DFT results

r2SCAN+D3(BJ) run on SnGeSSe3 (P3m1), +0.8% (0001) biaxial strain finished: energy relative to the unstrained cell = 1.376 meV/atom, mean in-plane stress, positive in tension = 1.180 GPa
rev-vdW-DF2 run on NbMo3Se6Te2 (P3m1), +1.6% biaxial strain in the (0001) plane, other dimensions held finished: energy relative to the unstrained cell = 6.238 meV/atom, mean in-plane stress, positive in tension = 2.896 GPa
r2SCAN+D3(BJ) run on PtTi3S8 (R-3m), under biaxial strain of +4.5% in the (0001) plane, other dimensions fixed finished: energy relative to the unstrained cell = 35.45 meV/atom, mean in-plane stress, positive in tension = 6.176 GPa
r²SCAN run on CsInBiH (P3m1), +2% biaxial strain in the (0001) plane finished: energy relative to the unstrained cell = 4.142 meV/atom, mean in-plane stress, positive in tension = 1.027 GPa
PBEsol run on MgCaGe (P-62m), +0.8% [0001] uniaxial strain finished: energy relative to the unstrained cell = 0.373 meV/atom, uniaxial stress, positive in tension = 0.743 GPa
MACE-MPA-0 (machine-learned potential) run on AgCu3Ni6Ca2 (Imm2), +0.75% [001] uniaxial strain finished: energy relative to the unstrained cell = 0.321 meV/atom, uniaxial stress, positive in tension = 0.918 GPa
PET-OMat-S (machine-learned potential) run on In2AgMnTe4 (I-42m), -3% (001) biaxial strain finished: energy relative to the unstrained cell = 5.422 meV/atom, mean in-plane stress, positive in tension = -0.801 GPa
PBEsol run on K4Cd4As2BiSb (I4mm), under biaxial strain of -3.6% in the (110) plane, other dimensions fixed finished: energy relative to the unstrained cell = 17.08 meV/atom, mean in-plane stress, positive in tension = -2.880 GPa